orthorhombic Cu2In2O5 (Pna21, no. 33) by r2SCAN and HSE06 => highest polar LO phonon frequency 648 1/cm
monoclinic ScV3O9 (C2/c, no. 15) by r2SCAN => highest polar LO phonon frequency 1045 1/cm
monoclinic BaSnS2 (P21/c, no. 14) by r2SCAN and r2SCAN+rVV10 => highest polar LO phonon frequency 309 1/cm
kyawthuite (bismuth antimonate) by r2SCAN => highest polar LO phonon frequency 750 1/cm
monoclinic Ba6TeSe3S2 (C2/m, no. 12) by r2SCAN and r2SCAN+rVV10 => highest polar LO phonon frequency 216 1/cm
tetragonal Hg2SnSe4 (I-4, no. 82) by r2SCAN and r2SCAN+rVV10 => highest polar LO phonon frequency 246 1/cm
triclinic CaNbO4 (P-1, no. 2) by r2SCAN => highest polar LO phonon frequency 871 1/cm
hexagonal SrScSi4N7 (P63mc, no. 186) by r2SCAN => highest polar LO phonon frequency 1064 1/cm
orthorhombic RbFeCr2O8 (Pnma, no. 62) by r2SCAN+U and HSE06 => highest polar LO phonon frequency 1064 1/cm
olivine LiScGeO4 by r2SCAN => highest polar LO phonon frequency 868 1/cm
Ca2BN2Cl (Pnma) by r2SCAN => highest polar LO phonon frequency 1791 1/cm
orthorhombic Rb2AgBr3 (Pnma, no. 62) by r2SCAN and r2SCAN+rVV10 => highest polar LO phonon frequency 150 1/cm
cubic Ba6ZrO8 (Fm-3m, no. 225) by r2SCAN => highest polar LO phonon frequency 472 1/cm
cubic NaTl2MoF6 (Fm-3m, no. 225) by r2SCAN+U and HSE06 => highest polar LO phonon frequency 520 1/cm
tetragonal BaMnAsF (P4/nmm, no. 129) by PBEsol+U => highest polar LO phonon frequency 337 1/cm
orthorhombic Cs2MnP2O7 (Pnma, no. 62) by r2SCAN+U and HSE06 => highest polar LO phonon frequency 1211 1/cm
monoclinic manganese(II) phosphate (Mn3(PO4)2) (P21/c, no. 14) by r2SCAN+U and HSE06 => highest polar LO phonon frequency 1128 1/cm
triclinic C20H18F4N2NiO6 (P-1, no. 2) by r2SCAN+rVV10 and HSE06 => highest polar LO phonon frequency 3237 1/cm
triclinic NiV2Te2O10 (P-1, no. 2) by r2SCAN+U and HSE06 => highest polar LO phonon frequency 942 1/cm
CaWO4 (I41/amd) by r2SCAN => highest polar LO phonon frequency 936 1/cm
monoclinic Ba2Cu3VS6 (C2/c, no. 15) by r2SCAN => highest polar LO phonon frequency 499 1/cm
triclinic InGa7O12 (P-1, no. 2) by r2SCAN => highest polar LO phonon frequency 786 1/cm
hexagonal SrZnOSe (P63mc, no. 186) by r2SCAN => highest polar LO phonon frequency 603 1/cm
tetragonal Mg2CdZnSe4 (I-42m, no. 121) by r2SCAN and r2SCAN+rVV10 => highest polar LO phonon frequency 334 1/cm
hexagonal EuAu3(CN)6·3H2O (P63/mcm, no. 193) by PBEsol+U => highest polar LO phonon frequency 3541 1/cm
wurtz-kesterite Li2ZnSnS4 by r2SCAN => highest polar LO phonon frequency 421 1/cm
RbZn2(BO3)Cl2 (R32) by r2SCAN => highest polar LO phonon frequency 1322 1/cm
monoclinic KPuP2S7 (P21/c, no. 14) by r2SCAN and PBEsol+U => highest polar LO phonon frequency 631 1/cm
orthorhombic YWO4 (Cmmm, no. 65) by r2SCAN+U and HSE06 => highest polar LO phonon frequency 859 1/cm
cubic LaNiBi (F-43m, no. 216) by r2SCAN => highest polar LO phonon frequency 145 1/cm
monoclinic NH4Fe(HCO2)Cl2 (C2/c, no. 15) by r2SCAN+U+rVV10 and HSE06 (remark: has imaginary modes) => highest polar LO phonon frequency 3404 1/cm
trigonal SrZn2As2 (P-3m1, no. 164) by r2SCAN => highest polar LO phonon frequency 228 1/cm